Computed values

* monoclinic Y3In2Al3N8 (Cm, no. 8): HSE06@PBE calculated smallest direct gap 2.514 eV